We ran mBEEF on InSc2Te (space group R3m) and found that its volume is 25.5 Å³ per atom. We ran GGA-PBEsol on Bi4In4HgTe (space group R3m) and found that its volume is 37.4 Å³ per atom. When AlCsTe2 (space group C2/c) is calculated with AM05, the volume is 42.4 Å³ per atom. When NbSiC2 (space group P3m1) is calculated with SevenNet-l3i5 (machine-learned potential), the volume is 12.4 Å³ per atom.